Simulation summary

1. orthorhombic Pt2K3S4 (space group Cmcm): r2SCAN+rVV10 resistivity–mean free path product along the worst axis 667 ×10⁻¹⁶ Ω m², spin polarization of the current -94 %
2. monoclinic CrPTeS3 (space group C2/m): r2SCAN+rVV10 valence-band density-of-states effective mass 0.97 m_e, Nv at 300 K 2.4e+19 cm⁻³, splitting between the top valence band and the next same-spin band 0.13 eV
3. orthorhombic Au5CuY6 (space group Cmmm): r2SCAN electronic density of states N(EF) with SO coupling 0.54 per eV per atom
4. cubic InZnSrBa (space group F-43m): r2SCAN density of states at the Fermi energy 0.90 per eV per atom
5. trigonal In2Pt3RhY2 (space group P3m1): r2SCAN formation energy from the elements -0.98 eV atom⁻¹
6. hexagonal Ti4C3As (space group P63/mmc): r2SCAN interband contribution to ε2 at 3 eV 14, interband contribution to ε2 at 5 eV 11
7. triclinic C17H12FN3OS2 (space group P-1): r2SCAN+rVV10 me* (15° from [1−11]) 5.4 m_e, me* (18° from [1−1−1]) 30 m_e, me* (16° from [110]) 36 m_e
8. La8SnBi5 (space group I-4): r2SCAN+rVV10 density of states at the Fermi energy 0.66 per eV per atom